r²SCAN + harmonic transition-state theory run on TaN (P-62m, No. 189), S_i diffusion, parallel to [001], the direction of highest diffusivity, in S2 gas at 1 bar, treated as a dilute solid solution with no compound phases, at equilibrium S replaces one N and pushes it off its site (remark: not checked against measurements; the small cell strains the interstitial, raising its energy; the small cell strains the saddle, raising its energy; one saddle of the network is mostly a move of host atoms, with an assumed prefactor; a lower path may have been missed) finished: log₁₀[Φ/(atoms m⁻¹ s⁻¹)] at 100 °C = -99.0, log₁₀[Φ/(atoms m⁻¹ s⁻¹)] at 400 °C = -47.5, log₁₀[Φ/(atoms m⁻¹ s⁻¹)] at 800 °C = -23.5
r²SCAN+rVV10 + harmonic transition-state theory on rescaled r²SCAN geometries and vibrations run on TiC (Fm-3m, No. 225), Ar_i diffusion, ground state Ar on a C site with the C atom pushed out, 1 bar Ar, dilute limit, no compound formation (remark: not checked against measurements; the lowest interstitial has a host atom off its site, which may take a high barrier to reach; the small cell strains the saddle, raising its energy; a lower path may have been missed) finished: log₁₀[Φ/(atoms m⁻¹ s⁻¹)] at 100 °C = -186.8, log₁₀[Φ/(atoms m⁻¹ s⁻¹)] at 400 °C = -96.1, log₁₀[Φ/(atoms m⁻¹ s⁻¹)] at 800 °C = -54.0
r²SCAN+rVV10 + harmonic transition-state theory on rescaled r²SCAN geometries and vibrations run on Ti5Si3 (P63/mcm), N migration by the interstitial mechanism, in the fastest direction, along [001], under 1 bar of N2, as if the solution stayed dilute and no compound formed (remark: not checked against measurements; beyond the dilute limit, so only a formal value) finished: log₁₀[Φ/(atoms m⁻¹ s⁻¹)] at 100 °C = 28.7, log₁₀[Φ/(atoms m⁻¹ s⁻¹)] at 400 °C = 23.6, log₁₀[Φ/(atoms m⁻¹ s⁻¹)] at 800 °C = 21.4